Computed values

Crystal; Symmetry; System; Functional; Result
tetragonal Ti2MoNi; P4/mmm; -; WC; "average DOS within approximately ±0.2 eV of the Fermi level 0.921 states/eV per atom; average Fermi velocity 2.949 10⁵ m/s"
tetragonal LaRu2SiAs; I4mm; pressure: 6 GPa; MS-PBEl; average volume per atom 17.3 Å³ per atom